First-principles data

* InN₃ScY in Imm2, -1.5% biaxial strain in (001), no Poisson relaxation: PET-OMat-S (machine-learned potential) E_strained − E_unstrained 7.637 meV/atom, mean in-plane stress (negative in compression) -6.434 GPa
* Al₄Co₅Fe₂Mn in I4/mmm: DFT-r2SCAN heat of formation -0.4 eV per atom
* Zr6Ag3Al2In in Cmmm: DFT-r2SCAN DOS within ~0.4 eV of EF 0.729 states/eV per atom, maximum phonon frequency at Γ (simulation cell) 291.5 1/cm, E_mix (ref. Zr₂AgAl and Zr₂AgIn, both P4/mmm) 8.777 meV/atom
* Fe₇Ga in Fm3̄m: MS-B86bl magnetic moment 2.3 Bohr magnetons per atom
* CSi₃Sn₂ in Imm2, (100) biaxial strain, ε = +0.75%: DFT-PBEsol mean atomic volume 20 Å³ per atom
* CNbRuZr in P6̄m2: DFT-r2SCAN DOS within ~0.2 eV of EF 0.582 states/eV per atom
* Se₆Ti₂Zr in R3̄, (0001) biaxial strain, ε = +1.5%: HSE06+D3(BJ) (remark: doubtful: the gap is so narrow that the bands may be crossed or inverted) theoretical electronic band gap 0.1 eV
* In₄N₃Sb in Pm: v2-sregTM DOS within ~0.2 eV of EF 0.146 states/eV per atom
* Ag₃PY in P4mm: DFT-r2SCAN mean atomic volume 20 Å³ per atom
* CuAu-I-type MnPd, uniaxial [001] strain of +3%, laterally clamped: DFT-r2SCAN DOS within ~0.4 eV of EF 0.334 states/eV per atom, maximum phonon frequency at Γ (simulation cell) 198.3 1/cm, maximum site-projected spin moment 4.290 μB, E_strained − E_unstrained 7.418 meV/atom, applied uniaxial stress (σ > 0 for tension) 5.103 GPa [experiment: unstrained MnPd (CuAuI type, P4/mmm): ordered moment 4.4 μB (for Mn, 298 K, neutron diffraction)]
* AlZn₄ in C2/m: DFT-HSE06 mean atomic volume 16 Å³ per atom
* BaO₆SeW in P3: DFT-PBEsol modulus of rigidity (Hill average) 20.99 GPa, Hill Young's modulus EH 55.38 GPa, c11 96.73 GPa, c12 59.47 GPa, c13 32.22 GPa
* AgInAu in Ima2: DFT-PBEsol heat of formation -0.1 eV per atom
* As₂CdIn₂P₂Si in Fmm2: DD-RSH-CAM theoretical electronic band gap 1.4 eV
* Cd₃P₄Sb₄Zn in P1: DFT-r2SCAN average distance from Zn to its 4 nearest neighbors 2.627 Å
* CuInOS in R3̄m: DFT-HSE06 theoretical electronic band gap 0.0 eV
* GeS₂Sn in Pm: r2SCAN+rVV10 (remark: without LO-TO splitting) highest phonon wavenumber at q = 0 (without LO–TO splitting) 278 1/cm
* Al₄SrY in F4̄3m, (110) biaxial strain, ε = +1%: DFT-HSE06 theoretical electronic band gap 0.0 eV
* Co₃GaMg₂ in R3̄m, (0001) biaxial strain, ε = +2%: r2SCAN+rVV10 mean atomic volume 14 Å³ per atom
* Ti2Pt2GeSn in R3m: EV93 hole effective mass mh* harmonically averaged over directions 0.742 m_e
* AgAlTi in P6₃/mmc: PET-OMat-S (machine-learned potential) bulk modulus B0 106 GPa
* Cs₂GeH₆Si in Pm: DFT-HSE06 theoretical electronic band gap 2.9 eV
* MgAg2GeSe4 in I-42m: SCAN mean atomic volume 26 Å³ per atom
* Mg₂Se₂SnTe₂ in P2, pressure: 6 GPa: DFT-HSE06 theoretical minimum direct energy gap 0.715 eV